{"formula": "Cs₂Rb₂KCuSb₂", "sg": "R-3m, rhombohedral", "case": "under biaxial strain of +1% in the (10-10) plane", "xc": "DFT-PBEsol", "average volume per atom [Å3/atom]": 40.1}